Task: estimate the HSE06 result for BiGe2SbTe5 (space group P3m1).
Answer: theoretical smallest direct gap 0.686 eV

Q: What does HSE06@PBE give for ordered Ge0.5Si0.5O2 (space group P6_3mc)?
A: The theoretical smallest direct gap is 6.333 eV.

Q: What does vdW-DF-C09 give for CdO12PbSb4 (space group P-31m)?
A: The theoretical smallest direct gap is 2.198 eV.

Q: What does PBEsol give for orthorhombic lanthanum tantalate (at 6 gigapascals)?
A: The theoretical smallest direct gap is 3.110 eV.

Q: What does HSEsol give for LaO7Si2Y (space group C2) (keeping the YLuSi2O7 lattice)?
A: The theoretical smallest direct gap is 6.788 eV.

Q: What does r²SCAN give for Al4PAs3 (space group R3m) (on the lattice of Ga4PAs3)?
A: The theoretical smallest direct gap is 2.426 eV.

Task: estimate the HSE06@PBE result for PbCdSSe (space group P3m1).
Answer: theoretical smallest direct gap 1.347 eV

Task: estimate the PBE+D3(BJ) result for Al3As3GaSb (space group Ima2).
Answer: theoretical smallest direct gap 0.514 eV